HSE gives orthorhombic In2BPAs2 (space group Imm2) (remark: doubtful) a calculated energy gap of 0.3 eV.
SevenNet-0 (machine-learned potential) predicts that monoclinic TiPtSO3 (space group Cm) has an E_form of -1.4 eV per atom.
r²SCAN gives monoclinic SnTaNbO6 (space group Cm) a calculated lowest direct band-gap energy E_dir of 2.855 eV.
r²SCAN gives neutral antisite Ir on the Rh sublattice (Ir_{Rh}) in orthorhombic IrRh (space group Pmmn) (32 atoms/cell) a DOS within ~0.4 eV of E_F of 1.045 states/eV per atom.